{"compound": "amorphous SiO2 with 4.1 OH per nm²", "system": "reaction OH* + HCOOH → O2CH* + H2O, 1.45 nm² cell, gas at 10 Pa", "method": "transition-state theory on optB88-vdW//r2SCAN+rVV10", "remark": "r2SCAN+rVV10 missed its lab check on sticking probabilities; a higher saddle may lie on the way; an unconfirmed saddle; one patch of a glass that a learned potential made; other bonds change too; the slab has a lower form; with estimated vibrations", "Arrhenius activation energy at 250 °C, relative to the adsorbed state [eV]": 0.93, "log10 of the first-order rate constant for reaction of the adsorbed species, in s⁻¹, at 250 °C": 2.9, "log10 kr (reverse reaction, kr in s⁻¹) at 250 °C": 6.5, "log10 of the reactive sticking coefficient at 250 °C": -6.4}